1. Sr2OTe (Cmcm), (110) surface, 4.1 Å film: HISS+SOC calculated minimum direct energy gap 2.718 eV
2. CoPtSe4, 2D sheet: rev-vdW-DF2 E_vac − E_F 5.64 eV
3. indium monoselenide (Cmcm): rev-vdW-DF2 volume 30.1 Å^3/atom
4. ScTe3Y (P21/m), (010)-oriented surface, 4.2 Å film: HSE06 mean nearest-neighbour distance 2.826 Å, film thickness (nucleus to nucleus) 3.342 Å, shortest interatomic distance 2.804 Å
5. samarium oxybromide (P4/nmm), (100)-oriented surface, 3.9 Å film: PBEsol+SOC E_vac − E_F 5.75 eV
6. ordered LaGa0.8Al0.2 (P4/mmm), (101)-oriented surface, 14.6 Å film: HISS E_vac − E_F 3.25 eV
7. ordered W0.5Mo0.5S1.5Te0.5 (Cm), 2D sheet, 2 layers: LDA (remark: doubtful) EA 5.63 eV
8. B2FeMnSc (I-4m2): v2-sregTM mean density of states in a window of roughly ±0.4 eV centred on E_F 0.532 states/eV per atom, spin polarisation near the Fermi level 28.52 %, largest single-site spin moment (m_max) 1.680 μ_B
9. CaCuGa2Pd (I-4m2): PET-MAD-S 1.6 (machine-learned potential) arithmetic mean of the Voigt and Reuss shear moduli 20.19 GPa, Hill Young's modulus E_H 55.92 GPa, elastic stiffness coefficient c11 116.3 GPa, elastic stiffness coefficient c12 43.36 GPa, elastic stiffness coefficient c13 78.86 GPa, elastic stiffness coefficient c33 105.3 GPa
10. Mg2ZnO3 (Cmmm): r²SCAN volume 9.4 Å^3/atom
11. cesium hexachloroniobate(V) (R-3m), Ti(Nb) defect, 1 in 4: r²SCAN total spin moment per cell 1 μ_B, largest single-site spin moment (m_max) 0.123 μ_B
12. CoMo5Ta6 (Immm): N12 mean density of states in a window of roughly ±0.4 eV centred on E_F 0.665 states/eV per atom
13. Ag3BaIn4 (P4/mmm), V(Ag)^0 defect (8-fold site), 32-atom cell: PBEsol mean density of states in a window of roughly ±0.4 eV centred on E_F 0.453 states/eV per atom
14. CaIn2SnTe4 (P2/m), Mg(In) defect (site 2 of 2), 1 in 8: PBEsol mean density of states in a window of roughly ±0.4 eV centred on E_F 0.386 states/eV per atom
15. Ca2Cu2Ga, thin (100)-oriented layer, about 8 Å thick, with Ba for the outermost Ca: AM05 mean density of states in a window of roughly ±0.2 eV centred on E_F 0.649 states/eV per atom
16. C2S2Sc3Y (P3m1): HSE06 calculated largest energy gap near the Fermi level 0.508 eV, calculated energy separation between the highest filled and lowest empty states 0.508 eV
17. Ni2Rh5Ru (I4/mmm), Ag(Ru) defect, 1 in 4: r²SCAN mean density of states in a window of roughly ±0.4 eV centred on E_F 1.013 states/eV per atom, spin polarisation near the Fermi level -16.61 %, total spin moment per cell 21.64 μ_B, largest single-site spin moment (m_max) 1.367 μ_B
18. Ag4Pd5Zn (P4/mmm), (110)-oriented surface, 6.0 Å film: PBEsol surface energy 1.53 J/m2
19. F6NaRe (Fm-3m), (001)-oriented surface, 12.6 Å film: r²SCAN magnetic moment per atom 0.25 μB/atom
20. F3Na (R-3m): HLE17 electron band mass 2.64 m0
21. ordered Sn0.5Ge0.5Bi2Te4 (P2/m), 2D sheet, 2 layers: HSE06 calculated energy gap 0.97 eV
22. CdGaSSb (R3m): HSE06 calculated largest energy gap near the Fermi level 0.875 eV, calculated energy separation between the highest filled and lowest empty states 0.875 eV
23. Fe8Sc3Ti (R3m), V(Fe)^0 defect (site 4 of 4), 36-atom cell: SOGGA (remark: doubtful) mean density of states in a window of roughly ±0.4 eV centred on E_F 0.924 states/eV per atom, spin polarisation near the Fermi level -8.21 %, total spin moment per cell 34.23 μ_B, largest single-site spin moment (m_max) 2.025 μ_B
24. Ag2AlY3 (C2/m): r²SCAN volume 23.9 Å^3/atom